Ba1 Ga1 Ir1 O6 [P312, #149] by HSE (remark: doubtful: it includes the strain energy of another functional's geometry) -> ΔE$_f$ -1.4 eV/atom
Au1 Ga2 La1 [Cmcm, #63] by GGA-PBEsol -> ΔE$_f$ -0.7 eV/atom
Fe2 O6 Y1 [P$\bar{3}$1m, #162] by r2SCAN-L (remark: doubtful: it includes the strain energy of another functional's geometry) -> ΔE$_f$ -2.0 eV/atom
Co2 Ir3 Rh3 Zr8 [Cm, #8] by r2SCAN+rVV10 -> ΔE$_f$ -0.7 eV/atom
Ba5SrPd4Cd4 [C2/m] by PET-OMat-S (machine-learned potential) -> ΔE$_f$ -0.4 eV/atom
Al8P5As3 [Cm] by PET-OMat-S (machine-learned potential) -> ΔE$_f$ -0.6 eV/atom
BaYAgSSe2 [Cmcm] by HSE -> ΔE$_f$ -1.8 eV/atom
Co6GaAl5 [Cmmm] by OFR2 (remark: doubtful: it includes the strain energy of another functional's geometry) -> ΔE$_f$ -0.6 eV/atom
Sb2SSe2 [R-3m], sheet, 1 layer by rev-vdW-DF2 -> ΔE$_f$ -0.3 eV/atom
TaGeTe4 [Cmc21] by DFT-LDA (remark: doubtful: it includes the strain energy of another functional's geometry) -> ΔE$_f$ -0.2 eV/atom
C1 Ge2 Si4 Sn1 [Cm, #8] by GGA-PBEsol -> ΔE$_f$ 0.3 eV/atom
LaAg8Te6 [R-3] by GGA-PBEsol -> ΔE$_f$ -0.3 eV/atom
Gd1 In3 Yb2 [P$\bar{3}$m1, #164] by GGA-PBEsol -> ΔE$_f$ -0.5 eV/atom
TiV2Cr [P4/mmm] by DFT-LDA (remark: doubtful: it includes the strain energy of another functional's geometry) -> ΔE$_f$ 0.0 eV/atom
GeGaF5 [C2/c] by GGA-PBEsol -> ΔE$_f$ -2.4 eV/atom
C2 Nb1 V2 [R$\bar{3}$m, #166] by DFT-LDA (remark: doubtful: it includes the strain energy of another functional's geometry) -> ΔE$_f$ -0.6 eV/atom
Pd3Ag4 [Immm] by r2SCAN+D3(BJ)-ATM -> ΔE$_f$ -0.1 eV/atom
Mg4 Nb1 Pd5 [P4/mmm, #123] by r2SCAN+rVV10 (remark: doubtful: it includes the strain energy of another functional's geometry) -> ΔE$_f$ -0.6 eV/atom
Ge2 Pt2 Y1 [P4/nmm, #129] by GGA-PBEsol -> ΔE$_f$ -0.9 eV/atom
Au3 Ga1 Mg4 [P4/mmm, #123] by GGA-PBEsol -> ΔE$_f$ -0.5 eV/atom
YbIr [Pm-3m] by HSE (remark: doubtful: it includes the strain energy of another functional's geometry) -> ΔE$_f$ -0.1 eV/atom
Ca2 In1 Zn7 [P$\bar{4}$m2, #115] by GGA-PBEsol -> ΔE$_f$ -0.2 eV/atom
Mo4 Ta1 W3 [Immm, #71] by HSE (remark: doubtful: it includes the strain energy of another functional's geometry) -> ΔE$_f$ -0.1 eV/atom
Ag3 Au3 Ca1 La2 [P$\bar{6}$2m, #189] by vdW-DF2 (remark: doubtful: it includes the strain energy of another functional's geometry) -> ΔE$_f$ -0.6 eV/atom